Computed values

crystal  system  functional  remark  quadrupole coupling C_Q of ⁷¹Ga [MHz]
InGaZnO4 with an amorphous structure  Ga atom (bonded to 5 O; to 6 O without the defect; 2.13 Å from the defect) at an O vacancy (charge +2; the missing O was bonded to 2 In and 1 Ga; nearest metals Ga at 2.1 Å, In at 2.5 Å, In at 2.5 Å, Ga at 2.6 Å and Ga at 3.3 Å)  LAK on r2SCAN geometries  such values missed their lab check; a learned potential made the glass  17.4